Computed values

According to DD-PBE0 on HSE06 geometries, a Pt interstitial defect in beta-trisilicon tetranitride (charge +1, spin 1/2, about Ci symmetry, nucleus: Pt with 6 N at 2.40 to 2.67 Å, part of the defect and with the most spin) has a spin density integrated over the atom's Voronoi cell of 0.705 electrons.